DFT results

At the GGA-PBEsol level, rhombohedral CuAuRh₂Sc₄ in R-3m (remark: without LO-TO splitting) shows a maximum zone-center phonon frequency (no LO-TO splitting) of 254 cm-1. At the rVV10 level, Hf2Pt2S3Se5 in Cm (remark: without LO-TO splitting) shows a maximum zone-center phonon frequency (no LO-TO splitting) of 359 cm-1. According to GGA-PBEsol, rhombohedral Zn₃Mg₂SSe₄ in R3m (remark: without LO-TO splitting) has a maximum zone-center phonon frequency (no LO-TO splitting) of 333 cm-1. According to GGA-PBEsol, MgCd2STe2 in P3m1 (remark: without LO-TO splitting) has a maximum zone-center phonon frequency (no LO-TO splitting) of 284 cm-1. According to PET-OMat-S (machine-learned potential), Pd4Au5 in Immm (remark: without LO-TO splitting) has a maximum zone-center phonon frequency (no LO-TO splitting) of 168 cm-1. According to GGA-PBEsol, tetragonal Al₂GaCo₃ in P4/mmm (remark: without LO-TO splitting) has a maximum zone-center phonon frequency (no LO-TO splitting) of 400 cm-1. At the GGA-PBEsol level, monoclinic BiGdO₄ in P2₁/c (remark: without LO-TO splitting) shows a maximum zone-center phonon frequency (no LO-TO splitting) of 629 cm-1. According to GGA-PBEsol, tetragonal PdYAs₂ in P4/nmm (remark: without LO-TO splitting) has a maximum zone-center phonon frequency (no LO-TO splitting) of 200 cm-1. At the PET-OMat-S (machine-learned potential) level, rhombohedral CoRu₄ in R-3m (remark: without LO-TO splitting) shows a maximum zone-center phonon frequency (no LO-TO splitting) of 232 cm-1. According to GGA-PBEsol, YAgAl in P-62m (remark: without LO-TO splitting) has a maximum zone-center phonon frequency (no LO-TO splitting) of 262 cm-1. According to GGA-PBEsol, tetragonal Al₃Ni₂Ru in P4/mmm (remark: without LO-TO splitting) has a maximum zone-center phonon frequency (no LO-TO splitting) of 379 cm-1. At the MACE-MPA-0 (machine-learned potential) level, rhombohedral CuRh₃ in R-3m (remark: without LO-TO splitting) shows a maximum zone-center phonon frequency (no LO-TO splitting) of 226 cm-1. According to PET-MAD-S 1.6+D3(BJ) (machine-learned potential), tetragonal GaInSb₂ in I-42d (remark: without LO-TO splitting) has a maximum zone-center phonon frequency (no LO-TO splitting) of 215 cm-1. According to GGA-PBEsol, rhombohedral AlZn₃Sc₄ in R-3m (remark: without LO-TO splitting) has a maximum zone-center phonon frequency (no LO-TO splitting) of 298 cm-1. According to GGA-PBEsol, RuIr8 in I4/mmm (remark: without LO-TO splitting) has a maximum zone-center phonon frequency (no LO-TO splitting) of 214 cm-1. At the r²SCAN level, CrNi5 in P-62m (remark: doubtful; without LO-TO splitting) shows a maximum zone-center phonon frequency (no LO-TO splitting) of 291 cm-1. At the GGA-PBEsol level, Ca2MgO3 in P-3m1 (remark: without LO-TO splitting) shows a maximum zone-center phonon frequency (no LO-TO splitting) of 555 cm-1. According to GGA-PBEsol, Sc3Ru3Ge2Si in P-62m (remark: without LO-TO splitting) has a maximum zone-center phonon frequency (no LO-TO splitting) of 409 cm-1. According to GGA-PBEsol, tetragonal GaAgSc₂ in P4/mmm (remark: without LO-TO splitting) has a maximum zone-center phonon frequency (no LO-TO splitting) of 220 cm-1. According to GGA-PBEsol, RbSnCl2I in P-1 (remark: without LO-TO splitting) has a maximum zone-center phonon frequency (no LO-TO splitting) of 285 cm-1. According to PET-MAD-S 1.6 (machine-learned potential), Cd3Zn2SeTe4 in R3m (remark: without LO-TO splitting) has a maximum zone-center phonon frequency (no LO-TO splitting) of 196 cm-1. At the GGA-PBEsol level, Sr4AuGa in P4/mmm (remark: without LO-TO splitting) shows a maximum zone-center phonon frequency (no LO-TO splitting) of 122 cm-1. According to GGA-PBEsol, Ag2CuSbTe4 in I-42m (remark: without LO-TO splitting) has a maximum zone-center phonon frequency (no LO-TO splitting) of 179 cm-1. According to MACE-MPA-0 (machine-learned potential), Ti2VMo2 in R-3m (remark: without LO-TO splitting) has a maximum zone-center phonon frequency (no LO-TO splitting) of 247 cm-1.